Simulation summary

## ZnHg3S3Te (R3m, #160)
PET-MAD-S 1.6 (machine-learned potential) results
enthalpy of formation: -0.36 eV per atom